Computed values

* ordered InP0.75Sb0.25 [P-43m]: DFT-PBEsol (remark: without LO-TO splitting) ω_max(Γ) 296 cm-1
* GeSnS2Se2 [Pm]: BEEF-vdW E_f -0.24 eV per atom